{"compound": "Hf2N2IBr", "system": "two-dimensional crystal, two layers, parallel, I over Hf", "method": "AM05", "remark": "doubtful", "valence band maximum below the vacuum level [eV]": 5.3}
{"compound": "trigonal Mg3P2", "space_group": "#164", "method": "GW (G0W0@PBEsol)", "calculated Eg [eV]": 1.7, "experimental value": "Mg3P2 (Ia-3): band gap 1.6 eV (approximate value)"}
{"compound": "monoclinic Au3CuSn4", "space_group": "#10", "method": "PBE", "volume [Å³/atom]": 23}
{"compound": "BaNiPdAs2", "space_group": "P21/m", "system": "1 + 1 superlattice", "method": "PBE", "volume [Å³/atom]": 21}
{"compound": "tetragonal ordered Mg0.5Zn0.5O", "space_group": "#115", "method": "PBE+D3", "remark": "doubtful: it includes the strain energy of another functional's geometry", "ΔEf [eV/atom]": -2.0}
{"compound": "rhombohedral Ag2TaNbO6", "space_group": "#148", "system": "1 + 1 superlattice", "method": "MACE-MPA-0 (machine-learned potential)", "ΔEf [eV/atom]": -2.0}
{"compound": "tetragonal AlGaPAs", "space_group": "#115", "system": "4 + 4 superlattice", "method": "LDA", "volume [Å³/atom]": 21}
{"compound": "trigonal NbMoSSeTe2", "space_group": "#156", "system": "1 + 1 superlattice", "method": "r2SCAN", "remark": "doubtful: it includes the strain energy of another functional's geometry", "ΔEf [eV/atom]": -0.6}